DFT results

## Sr2MnPt3Sn4 (P-4m2)
r2SCAN results
plasma frequency: 4.21 eV
rms Fermi velocity: 6.22 ×10⁵ m/s
resistivity times mean free path: 17.8 ×10⁻¹⁶ Ω m²
lowest plasma frequency: 2.57 eV
highest plasma frequency: 4.82 eV
resistivity times mean free path along best axis: 13.5 ×10⁻¹⁶ Ω m²

## CaRhAl<sub>4</sub>Si<sub>2</sub> (P4/mmm, tetragonal)
r2SCAN results
plasma frequency: 3.54 eV
rms Fermi velocity: 7.22 ×10⁵ m/s
resistivity times mean free path: 30.4 ×10⁻¹⁶ Ω m²
lowest plasma frequency: 2.59 eV
highest plasma frequency: 3.93 eV
resistivity times mean free path along best axis: 25.1 ×10⁻¹⁶ Ω m²

## Zr<sub>3</sub>Pt<sub>2</sub>CuAl<sub>3</sub> (P-62m, hexagonal)
r2SCAN results
plasma frequency: 2.36 eV
rms Fermi velocity: 2.74 ×10⁵ m/s
resistivity times mean free path: 28.2 ×10⁻¹⁶ Ω m²
lowest plasma frequency: 1.36 eV
highest plasma frequency: 3.61 eV
resistivity times mean free path along best axis: 13.2 ×10⁻¹⁶ Ω m²

## Pu<sub>3</sub>O<sub>5</sub>N (C2/c, monoclinic)
r2SCAN+U results
plasma frequency: 0.31 eV
rms Fermi velocity: 1.40 ×10⁵ m/s
resistivity times mean free path: 776 ×10⁻¹⁶ Ω m²
lowest plasma frequency: 0.21 eV
highest plasma frequency: 0.39 eV
resistivity times mean free path along best axis: 554 ×10⁻¹⁶ Ω m²

## YCoAs<sub>2</sub> (P4/nmm, tetragonal)
r2SCAN results
plasma frequency: 3.68 eV
rms Fermi velocity: 4.18 ×10⁵ m/s
resistivity times mean free path: 17.6 ×10⁻¹⁶ Ω m²
lowest plasma frequency: 1.98 eV
highest plasma frequency: 4.28 eV
resistivity times mean free path along best axis: 13.5 ×10⁻¹⁶ Ω m²

## LuTiSi (P4/nmm)
r2SCAN results
plasma frequency: 2.88 eV
rms Fermi velocity: 3.75 ×10⁵ m/s
resistivity times mean free path: 23.6 ×10⁻¹⁶ Ω m²
lowest plasma frequency: 1.71 eV
highest plasma frequency: 3.32 eV
resistivity times mean free path along best axis: 18.4 ×10⁻¹⁶ Ω m²

## Sr<sub>2</sub>Ag<sub>3</sub>In<sub>2</sub> (Cmcm, orthorhombic)
r2SCAN results
plasma frequency: 3.54 eV
rms Fermi velocity: 5.60 ×10⁵ m/s
resistivity times mean free path: 24.5 ×10⁻¹⁶ Ω m²
lowest plasma frequency: 2.83 eV
highest plasma frequency: 3.92 eV
resistivity times mean free path along best axis: 20.9 ×10⁻¹⁶ Ω m²

## V3Ga (P4/mmm)
r2SCAN results
plasma frequency: 2.56 eV
rms Fermi velocity: 2.44 ×10⁵ m/s
resistivity times mean free path: 20.1 ×10⁻¹⁶ Ω m²
lowest plasma frequency: 2.29 eV
highest plasma frequency: 3.04 eV
resistivity times mean free path along best axis: 13.6 ×10⁻¹⁶ Ω m²

## CaRhIrAl<sub>2</sub> (P4/nmm, tetragonal)
r2SCAN results
plasma frequency: 3.99 eV
rms Fermi velocity: 5.67 ×10⁵ m/s
resistivity times mean free path: 18.3 ×10⁻¹⁶ Ω m²
lowest plasma frequency: 2.97 eV
highest plasma frequency: 4.42 eV
resistivity times mean free path along best axis: 15.1 ×10⁻¹⁶ Ω m²

## Y<sub>2</sub>CuGa<sub>2</sub> (P4/mbm, tetragonal)
r2SCAN results
plasma frequency: 3.27 eV
rms Fermi velocity: 3.78 ×10⁵ m/s
resistivity times mean free path: 18.8 ×10⁻¹⁶ Ω m²
lowest plasma frequency: 3.00 eV
highest plasma frequency: 3.40 eV
resistivity times mean free path along best axis: 17.9 ×10⁻¹⁶ Ω m²

## V6RhSi (Pm-3)
r2SCAN results
plasma frequency: 3.03 eV
rms Fermi velocity: 1.97 ×10⁵ m/s
resistivity times mean free path: 11.9 ×10⁻¹⁶ Ω m²

## FeB-type thorium monosilicide
r2SCAN results
plasma frequency: 2.80 eV
rms Fermi velocity: 3.69 ×10⁵ m/s
resistivity times mean free path: 24.5 ×10⁻¹⁶ Ω m²
lowest plasma frequency: 2.48 eV
highest plasma frequency: 3.12 eV
resistivity times mean free path along best axis: 19.5 ×10⁻¹⁶ Ω m²

## TiMnRu2 (Fm-3m)
r2SCAN results
plasma frequency: 3.49 eV
rms Fermi velocity: 3.04 ×10⁵ m/s
resistivity times mean free path: 13.2 ×10⁻¹⁶ Ω m²

## AgSeS (P2/m, monoclinic)
r2SCAN results
plasma frequency: 4.55 eV
rms Fermi velocity: 6.31 ×10⁵ m/s
resistivity times mean free path: 15.2 ×10⁻¹⁶ Ω m²
lowest plasma frequency: 4.08 eV
highest plasma frequency: 5.07 eV
resistivity times mean free path along best axis: 12.4 ×10⁻¹⁶ Ω m²

## NiI<sub>2</sub>F<sub>2</sub> (Cmmm, orthorhombic)
r2SCAN+U+rVV10 results
plasma frequency: 4.53 eV
rms Fermi velocity: 5.09 ×10⁵ m/s
resistivity times mean free path: 16.3 ×10⁻¹⁶ Ω m²
lowest plasma frequency: 2.25 eV
highest plasma frequency: 7.16 eV
resistivity times mean free path along best axis: 8.34 ×10⁻¹⁶ Ω m²

## TiPd4Au2 (C2/m)
r2SCAN results
plasma frequency: 3.76 eV
rms Fermi velocity: 3.68 ×10⁵ m/s
resistivity times mean free path: 13.9 ×10⁻¹⁶ Ω m²
lowest plasma frequency: 3.43 eV
highest plasma frequency: 4.25 eV
resistivity times mean free path along best axis: 12.4 ×10⁻¹⁶ Ω m²